First-principles data

Within PBEsol, Ni4Cu3Co (#123) is found to have an E_f of 0.0 eV atom⁻¹.

MnCa2Cl6 (#148) was studied in BEEF-vdW, where its E_f equals -2.1 eV atom⁻¹.